Simulation summary

r2SCAN+rVV10 run on RbIBr3 (No. 59) finished: mean Bader basin volume (Rb) = 30.0 Å³, mean Bader basin volume (I) = 32.9 Å³, mean Bader basin volume (Br) = 38.7 Å³